fifth intermediate in the aqueous cleavage of the Si-N bond of Si(NH2)3-NHSi(OH)3 (a cluster model of silicon nitride) by water (helped by H3PO4), 3 further explicit waters, etchant at 1 mol/L, associative path; at this point: adduct
functional: ωB97M-V/SMD//B3LYP-D4
Si-N Wiberg bond order (bond to the leaving group): 0.66
intrinsic atomic orbital charge on the central Si: 1.73 e
intrinsic atomic orbital charge on the leaving N: -1.21 e

second intermediate in the aqueous cleavage of the Si-N bond of Si(NH2)3-NH2 (a cluster model of silicon nitride) by HF with acetic acid, 3 further explicit waters, etchant at 1 mol/L, its parts already together, associative path; at this point: adduct
functional: ωB97M-V/SMD//B3LYP-D4
Si-N Wiberg bond order (bond to the leaving group): 0.53
intrinsic atomic orbital charge on the central Si: 1.79 e
intrinsic atomic orbital charge on the leaving N: -0.79 e
Si-F Wiberg bond order (new bond): 0.50

the second intermediate in the aqueous cleavage of the Si-N bond of SiF3-NHSiH3 (a cluster model of silicon nitride) by NH3, 3 further explicit waters, etchant at 1 mol/L, associative path; at this point: adduct
functional: ωB97M-V/SMD//B3LYP-D4
Si-N Wiberg bond order (bond to the leaving group): 0.44
intrinsic atomic orbital charge on the central Si: 2.00 e
intrinsic atomic orbital charge on the leaving N: -0.95 e
Si-O Wiberg bond order (new bond): 0.76

third transition state in the aqueous cleavage of the Si-N bond of Si(NHSiH3)2(NH2)-NH2 (a cluster model of silicon nitride) by water (helped by H2PO4⁻), 3 further explicit waters, etchant at 1 mol/L, associative path; at this point: Si-O forms
functional: ωB97M-V/SMD//B3LYP-D4
Si-N Wiberg bond order (bond to the leaving group): 0.47
intrinsic atomic orbital charge on the central Si: 1.72 e
intrinsic atomic orbital charge on the leaving N: -0.76 e
Si-O Wiberg bond order (forming bond): 0.13

fifth intermediate in the aqueous cleavage of the Si-N bond of Si(NH2)2(OH)-NHSiH3 (a cluster model of silicon nitride) by HF, 3 further explicit waters, etchant at 1 mol/L, associative path; at this point: adduct
functional: ωB97M-V/SMD//B3LYP-D4
Si-N Wiberg bond order (bond to the leaving group): 0.45
intrinsic atomic orbital charge on the central Si: 1.81 e
intrinsic atomic orbital charge on the leaving N: -0.96 e
Si-F Wiberg bond order (new bond): 0.47

first transition state in the aqueous cleavage of the Si-N bond of Si(NH2)2F-N(SiH3)2 (a cluster model of silicon nitride) by water, 3 further explicit waters, in pure water, associative path; at this point: Si-O forms
functional: ωB97M-V/SMD//B3LYP-D4
Si-N Wiberg bond order (bond to the leaving group): 0.73
intrinsic atomic orbital charge on the central Si: 1.82 e
intrinsic atomic orbital charge on the leaving N: -1.34 e
Si-O Wiberg bond order (forming bond): 0.15

second transition state in the aqueous cleavage of the Si-N bond of Si(NH2)2F-NHSiH3 (a cluster model of silicon nitride) by HF with H3O⁺, 3 further explicit waters, etchant at 1 mol/L, its parts already together, associative path; at this point: Si-O forms
functional: ωB97M-V/SMD//B3LYP-D4
Si-N Wiberg bond order (bond to the leaving group): 0.79
intrinsic atomic orbital charge on the central Si: 1.90 e
intrinsic atomic orbital charge on the leaving N: -1.20 e
Si-O Wiberg bond order (forming bond): 0.07

second transition state in the aqueous cleavage of the Si-N bond of Si(NHSiH3)2(OH)-NHSiH3 (a cluster model of silicon nitride) by F⁻, 3 further explicit waters, etchant at 1 mol/L, associative path; at this point: H transfer
functional: ωB97M-V/SMD//B3LYP-D4
Si-N Wiberg bond order (bond to the leaving group): 0.50
intrinsic atomic orbital charge on the central Si: 1.77 e
intrinsic atomic orbital charge on the leaving N: -1.03 e

third intermediate in the aqueous cleavage of the Si-N bond of Si(NH2)2F-NHSiH3 (a cluster model of silicon nitride) by water (helped by acetic acid), 3 further explicit waters, etchant at 1 mol/L, associative path; at this point: adduct
functional: ωB97M-V/SMD//B3LYP-D4
Si-N Wiberg bond order (bond to the leaving group): 0.48
intrinsic atomic orbital charge on the central Si: 1.83 e
intrinsic atomic orbital charge on the leaving N: -0.95 e
Si-O Wiberg bond order (new bond): 0.78

the second intermediate in the aqueous cleavage of the Si-N bond of Si(NH2)3-NHSiF3 (a cluster model of silicon nitride) by water, 3 further explicit waters, in pure water, associative path; at this point: adduct
functional: ωB97M-V/SMD//B3LYP-D4
Si-N Wiberg bond order (bond to the leaving group): 0.61
intrinsic atomic orbital charge on the central Si: 1.72 e
intrinsic atomic orbital charge on the leaving N: -1.23 e
Si-O Wiberg bond order (new bond): 0.55

fifth transition state in the aqueous cleavage of the Si-N bond of Si(NH2)3-N(SiH3)2 (a cluster model of silicon nitride) by HF, 3 further explicit waters, etchant at 1 mol/L, associative path; at this point: Si-N breaks
functional: ωB97M-V/SMD//B3LYP-D4
Si-N Wiberg bond order (bond to the leaving group): 0.27
intrinsic atomic orbital charge on the central Si: 1.76 e
intrinsic atomic orbital charge on the leaving N: -1.11 e

aqueous Si(OSi(OH)3)(OH)2-NHSiH3, dash indicates the target bond, before onset of attack
functional: ωB97M-V/SMD//B3LYP-D4
Si-N Wiberg bond order (bond to the leaving group): 0.79
intrinsic atomic orbital charge on the central Si: 1.92 e
intrinsic atomic orbital charge on the leaving N: -1.21 e
HOMO energy: -9.941 eV
LUMO energy (may be a diffuse state): 0.560 eV

the third transition state in the aqueous cleavage of the Si-N bond of Si(NH2)3-NHSi(CH3)3 (a cluster model of SiCN) by OH⁻, 3 further explicit waters, etchant at 1 mol/L, associative path; at this point: Si-N breaks
functional: ωB97M-V/SMD//B3LYP-D4
Si-N Wiberg bond order (bond to the leaving group): 0.21
intrinsic atomic orbital charge on the central Si: 1.74 e
intrinsic atomic orbital charge on the leaving N: -0.98 e

second transition state in the aqueous cleavage of the Si-N bond of Si(NH2)2-NH in the ring Si(NH2)2NH(SiH2NH) (a cluster model of silicon nitride) by HF, 3 further explicit waters, etchant at 1 mol/L, associative path; at this point: H transfer
functional: ωB97M-V/SMD//B3LYP-D4
Si-N Wiberg bond order (bond to the leaving group): 0.48
intrinsic atomic orbital charge on the central Si: 1.78 e
intrinsic atomic orbital charge on the leaving N: -1.08 e

first transition state in the aqueous cleavage of the Si-N bond of Si(OH)2-NH in the ring Si(OH)2NH(SiH2NH) (a cluster model of silicon nitride) by F⁻, 3 further explicit waters, etchant at 1 mol/L, associative path; at this point: Si-F forms
functional: ωB97M-V/SMD//B3LYP-D4
Si-N Wiberg bond order (bond to the leaving group): 0.72
intrinsic atomic orbital charge on the central Si: 1.81 e
intrinsic atomic orbital charge on the leaving N: -1.21 e
Si-F Wiberg bond order (forming bond): 0.16

the third intermediate in the aqueous cleavage of the Si-N bond of SiF3-N(SiH3)2 (a cluster model of silicon nitride) by F⁻, 3 further explicit waters, etchant at 1 mol/L, associative path; at this point: adduct
functional: ωB97M-V/SMD//B3LYP-D4
Si-N Wiberg bond order (bond to the leaving group): 0.37
intrinsic atomic orbital charge on the central Si: 1.95 e
intrinsic atomic orbital charge on the leaving N: -1.11 e
Si-O Wiberg bond order (new bond): 0.58